Computed values

According to DFT (LDA), Na₃Ba₃As₂Bi (P-62m) (under an applied pressure of 3 GPa) has a calculated smallest direct gap of 0.599 eV. At the DFT-PBEsol level, ordered NaZn₀.₅Cd₀.₅As (P-4m2) shows a formation energy of -0.35 eV per atom. According to DFT-HSE06, Co₂ZnSn₄ (R-3m) has a density of states within about 0.2 eV of the Fermi level of 0.343 states/eV per atom. At the HSEsol level, PbH₃Br (Cmc2₁) shows a calculated band gap of 4.07 eV. According to DFT-PBEsol, Ti2Co3Al (P4/mmm) (-2.25% biaxial strain in the (001) plane) (remark: doubtful) has a net magnetic moment of 0.15 μB per atom. According to DFT-HSE06, Sc₂GeO₄ (R-3m) has a calculated band gap of 3.13 eV. At the DFT-HSE06 level, FeAlGe (P4/nmm) shows a bulk modulus of 150 GPa. At the DFT-HSE06 level, CeP5 (P21/m) (remark: doubtful: it includes the strain energy of another functional's geometry) shows a formation energy of -0.70 eV per atom.